DFT results

BrPoSb (P3m1) by r2SCAN+rVV10 shifted to the HSE06 gap => long-wavelength refractive index 3.74, ε_∞ 14.0, RI at 589 nm 4.79, long-wavelength birefringence 0.273, double refraction for 589 nm light 0.883, photon energy at which the direct absorption coefficient reaches 1 μm⁻¹ 1.12 eV
Ge₂HgS₂ (R3̄m) by r2SCAN+rVV10 shifted to the HSE06 gap => long-wavelength refractive index 3.71, ε_∞ 13.8, RI at 589 nm 4.38, long-wavelength birefringence 0.455, double refraction for 589 nm light 0.557, photon energy at which the direct absorption coefficient reaches 1 μm⁻¹ 1.16 eV
bromine monochloride (BrCl) (Cmcm) by r2SCAN+rVV10 shifted to the HSE06 gap => long-wavelength refractive index 2.29, ε_∞ 5.24, RI at 589 nm 2.46, long-wavelength birefringence 1.209, double refraction for 589 nm light 1.467, Abbe's number 9.5
Ra3Ti2S7 (I4/mmm) by r2SCAN+rVV10 shifted to the HSE06 gap => long-wavelength refractive index 3.22, ε_∞ 10.3, RI at 589 nm 3.67, long-wavelength birefringence 0.328, double refraction for 589 nm light 0.213, photon energy at which the direct absorption coefficient reaches 1 μm⁻¹ 0.81 eV
CaCs₄O₁₂U₃ (Im3̄m) by r2SCAN shifted to the HSE06 gap => long-wavelength refractive index 2.05, ε_∞ 4.19, RI at 589 nm 2.11, Abbe's number 21, photon energy at which the direct absorption coefficient reaches 1 μm⁻¹ 3.78 eV, calculated onset–gap separation (E_onset − E_gap) 0.11 eV
sodium trisilicate (Na₂Si₃O₇) (P2₁/c) by r2SCAN shifted to the HSE06 gap => long-wavelength refractive index 1.50, ε_∞ 2.25, RI at 589 nm 1.51, long-wavelength birefringence 0.012, double refraction for 589 nm light 0.013, Abbe's number 73
Li₂PaS₆Y₂ (C2/m) by r2SCAN shifted to the HSE06 gap => long-wavelength refractive index 2.29, ε_∞ 5.25, RI at 589 nm 2.46, long-wavelength birefringence 0.179, double refraction for 589 nm light 0.389, photon energy at which the direct absorption coefficient reaches 1 μm⁻¹ 1.81 eV
Li₂S₆Sc₂Ti (C2/m) by r2SCAN shifted to the HSE06 gap => long-wavelength refractive index 2.69, ε_∞ 7.24, RI at 589 nm 3.18, long-wavelength birefringence 0.315, double refraction for 589 nm light 0.619, photon energy at which the direct absorption coefficient reaches 1 μm⁻¹ 2.25 eV